Simulation summary

Within HSE, a Kᵢ center in α-quartz O₂Si (net spin 0 μB at charge +1 and 1 μB at charge 0) (remark: one charge is never the lowest (negative U); from an extrapolated curve; such values missed their lab check) is found to have a reorganization energy in charge state 0, from the optimized geometry of charge state +1 of 3.16 eV.

Within HSE, a N_O center in monoclinic HfO₂ (space group P2₁/c) (on the O site with 3 Hf neighbours at a mean 2.08 Å, net spin 1 μB at charge +2 and 0 μB at charge +1, in a metastable form at charge +2) (remark: one charge is never the lowest (negative U); such values missed their lab check) is found to have a reorganization energy in charge state +2, from the optimized geometry of charge state +1 of 1.32 eV, a S (q = +2, from the q = +1 geometry) of 32, an effective phonon energy ħΩ in charge state +2, along the +2/+1 configuration coordinate of 36 meV, a reorganization energy in charge state +1, from the optimized geometry of charge state +2 of 1.37 eV, a S (q = +1, from the q = +2 geometry) of 33 and an effective phonon energy ħΩ in charge state +1, along the +2/+1 configuration coordinate of 36 meV.

Within HSE, a Cᵢ center in 4H-CSi (net spin 1 μB at charge +1 and 2 μB at charge 0) (remark: the spin is unsure; such values missed their lab check) is found to have a reorganization energy in charge state +1, from the optimized geometry of charge state 0 of 0.46 eV, a S (q = +1, from the q = 0 geometry) of 6.7, an effective phonon energy ħΩ in charge state +1, along the +1/0 configuration coordinate of 63 meV, a reorganization energy in charge state 0, from the optimized geometry of charge state +1 of 0.49 eV, a S (q = 0, from the q = +1 geometry) of 6.8 and an effective phonon energy ħΩ in charge state 0, along the +1/0 configuration coordinate of 66 meV.

A P_Al center in alpha-Al₂O₃ (net spin 0 μB at charge +2 and 1 μB at charge +1) was studied in DD-r2SCAN (remark: one charge is never the lowest (negative U); such values missed their lab check), where its reorganization energy in charge state +2, from the optimized geometry of charge state +1 equals 3.05 eV, its S (q = +2, from the q = +1 geometry) equals 48, its effective phonon energy ħΩ in charge state +2, along the +2/+1 configuration coordinate equals 60 meV, its reorganization energy in charge state +1, from the optimized geometry of charge state +2 equals 3.26 eV, its S (q = +1, from the q = +2 geometry) equals 70 and its effective phonon energy ħΩ in charge state +1, along the +2/+1 configuration coordinate equals 43 meV.

Within DD-r2SCAN, interstitial Rh in beta-Si3N4 (space group P63/m) (net spin 2 μB at charge +1 and 1 μB at charge 0) (remark: such values missed their lab check) is found to have a reorganization energy in charge state +1, from the optimized geometry of charge state 0 of 1.14 eV, a S (q = +1, from the q = 0 geometry) of 39, an effective phonon energy ħΩ in charge state +1, along the +1/0 configuration coordinate of 25 meV, a reorganization energy in charge state 0, from the optimized geometry of charge state +1 of 0.83 eV, a S (q = 0, from the q = +1 geometry) of 31 and an effective phonon energy ħΩ in charge state 0, along the +1/0 configuration coordinate of 21 meV.

B on Ga's site next to a vacancy of Ga in wurtzite GaN (space group P63mc) (net spin 2 μB at charge -1 and 1 μB at charge -2) was studied in HISS (remark: such values missed their lab check), where its reorganization energy in charge state -1, from the optimized geometry of charge state -2 equals 0.70 eV, its S (q = -1, from the q = -2 geometry) equals 16, its effective phonon energy ħΩ in charge state -1, along the -1/-2 configuration coordinate equals 39 meV, its reorganization energy in charge state -2, from the optimized geometry of charge state -1 equals 0.74 eV, its S (q = -2, from the q = -1 geometry) equals 16 and its effective phonon energy ħΩ in charge state -2, along the -1/-2 configuration coordinate equals 42 meV.

The vanadium interstitial in diamond cubic Si (net spin 4 μB at charge +1 and 5 μB at charge 0) was studied in DD-r2SCAN (remark: the spin is unsure; this level is far from its measurements; such values missed their lab check), where its reorganization energy in charge state +1, from the optimized geometry of charge state 0 equals 0.03 eV, its S (q = +1, from the q = 0 geometry) equals 0.88, its effective phonon energy ħΩ in charge state +1, along the +1/0 configuration coordinate equals 31 meV, its reorganization energy in charge state 0, from the optimized geometry of charge state +1 equals 0.03 eV, its S (q = 0, from the q = +1 geometry) equals 0.86 and its effective phonon energy ħΩ in charge state 0, along the +1/0 configuration coordinate equals 31 meV.

Within DD-r2SCAN, the (Sn_In–V_O) defect complex in GaInO₄Zn (space group P2/m) (with its cations ordered, on the In site with 6 O neighbours at a mean 2.19 Å and the O site with 1 Ga + 3 In neighbours at a mean 2.15 Å, net spin 0 μB at charge +3 and 1 μB at charge +2, in a metastable form at charge +2) (remark: one charge is never the lowest (negative U); the pair isn't bound at some charges; such values missed their lab check) is found to have a reorganization energy in charge state +3, from the optimized geometry of charge state +2 of 1.27 eV.

A S_O center in periclase (MgO) (net spin 1 μB at charge +1 and 0 μB at charge 0) was studied in HISS (remark: such values missed their lab check), where its reorganization energy in charge state +1, from the optimized geometry of charge state 0 equals 1.03 eV, its S (q = +1, from the q = 0 geometry) equals 16, its effective phonon energy ħΩ in charge state +1, along the +1/0 configuration coordinate equals 55 meV, its reorganization energy in charge state 0, from the optimized geometry of charge state +1 equals 1.16 eV, its S (q = 0, from the q = +1 geometry) equals 17 and its effective phonon energy ħΩ in charge state 0, along the +1/0 configuration coordinate equals 60 meV.

An Al_Si center in HfO₄Si (space group I4₁/amd) (net spin 1 μB at charge 0 and 0 μB at charge -1) was studied in r²SCAN (remark: the same atoms are lower as another defect; from an extrapolated curve; such values missed their lab check), where its reorganization energy in charge state 0, from the optimized geometry of charge state -1 equals 0.38 eV and its S (q = 0, from the q = -1 geometry) equals 6.3.